DFT results

At the r2SCAN+rVV10 level, the (01-12) surface of Pr3Th5As8 [R-3m] shows a surface formation energy of 1.0 J m-2.